Calculations on cleavage along a (0001) plane decorated with C interstitials in Ru (ruthenium metal) (space group P63/mmc) (1 C per 4 primitive in-plane unit cells (planar density 3.95 × 10¹⁴ cm⁻²), electrically neutral cell, fracture plane between layers initially 2.13 Å apart) with PBEsol on rescaled r2SCAN geometries (remark: not checked against measurements) yield a change in work of separation per C solute atom vs. the undoped crystal, without surface relaxation of -0.66 eV, an ideal cleavage strength (rigid separation, estimated at the opening where the r2SCAN stress peaks) of 44.1 GPa and a relative shift of the maximum traction from the pure-crystal value, estimated at the opening of maximum traction in r2SCAN of 4.7 %.